crystal, case, theory, remark, bond length d(O-H) [Å], bond length d(O-Si) [Å], O–Hf(ads) bond length [Å], donated H-bond length (H···O) [Å]
α-cristobalite SiO2(101) slab with single (Q3) silanols at a coverage of 4.9 nm⁻², "surface O atom (bonded to H and Si, and to Hf of the adsorbate; donating an H bond to O; 0.1 Å below the adsorbate-free surface's top heavy atom) beside the adsorbed product of the step O-HfI3* + H2O → O-HfI2(OH)* + HI (earlier: HfI4 binds at O-H and loses I as HI), coverage 0.61 per nm²", r2SCAN+rVV10, the product may have lower forms, 0.98, 1.68, 2.31, 2.12